HSE predicts that olivine-type Ca2GeS4 has a computed band gap of 3.69 eV.

Boltzmann equation in r²SCAN gives Ca6ZrO8 in Fm-3m a wave-like tunneling fraction of the lattice thermal conductivity at 300 K from the Boltzmann transport equation with r2SCAN of 5.56 %, a lattice thermal conductivity anisotropy ratio κ_max/κ_min at 300 K (BTE, r2SCAN) of 1.00, a κ_lat along the lowest-conductivity axis (T = 300 K, BTE, r²SCAN) of 7.47 W m-1 K-1, an average relative linewidth ⟨Γ/ω⟩ at 300 K from the r2SCAN phonon Boltzmann equation of 1.94 % and a mean phonon thermal conductivity at 300 K calculated with the r2SCAN functional of 7.5 W m-1 K-1.

r²SCANh predicts that monoclinic Ni2Mn3O8 in C2/m has a formation enthalpy of -1.80 eV/atom.

r²SCAN gives orthorhombic NaMg4Ga in Pmma a computed band gap of 0.00 eV.